Computed values

Calculations on Hf2ON2 in P3m1, #156 with HSE06 yield a theoretical band gap of 3.69 eV.
In experiments on K2O (Fm-3m), the formation enthalpy is -361.5 kJ/mol (298 K). With r2SCAN, we obtain for antifluorite K2O in Fm-3m an energy of formation of -1.17 eV/atom.
With r²SCAN+rVV10, we obtain for RbSiHSe in P21/m, #11 a density of 3.25 g/cm³, an energy above competing phases of 45 meV/atom and a cohesive energy of 3.35 eV/atom.
Calculations on ZnO grown in a hydrogen ambient (10^0 bar, 800 °C, anion share 0.8) with Li at a doping level of 10^18 cm⁻³ and given a post-growth anneal at 600 °C with HSE (33% exact exchange) with charged-cell correction (remark: hydrogen from H2 or its compound with the anion, whichever gives it the lower chemical potential) yield an acceptor level of 0.499 eV.